DFT results

formula & symmetry & method & net spin moment [μB/atom] \\
\hline
rhombohedral Rb₂LiAlH₆ & No. 166 & r²SCAN+rVV10 & 0.0 \\
SrO$_{2}$ (strontium dioxide) & I4/mmm, no. 139 & DFT-r2SCAN & 0.0 \\
K2TlAsOS2 & Cm & DFT-r2SCAN & 0.0 \\
AgF$_{4}$Li & Pbam, no. 55 & DFT-r2SCAN & 0.0 \\
AgCN & R3m & r²SCAN+D4 & 0.0 \\
ScSi$_{2}$Y$_{2}$ & P4/mbm, no. 127 & r²SCAN+rVV10 & 0.1 \\
AcRa$_{5}$ & Cmmm, no. 65 & DFT-r2SCAN & 0.0 \\
B$_{2}$C$_{4}$La & Cc, no. 9 & DFT-PBEsol & 0.0 \\
FLaO$_{5}$Ti$_{2}$ & P1, no. 1 & DFT-PBEsol & 0.0 \\
AuF$_{6}$Rb & R$\bar{3}$, no. 148 & DFT-r2SCAN & 0.0 \\
Al$_{2}$GaLi & P4/mmm, no. 123 & DFT-r2SCAN & 0.0 \\
BiHfMg & I4/mmm, no. 139 & DFT-r2SCAN & 0.0 \\